DFT results

NbMo8 (I4/mmm), +0.5% biaxial strain in the (001) plane by DFT (PBEsol) => atomic volume 15.6 A^3/atom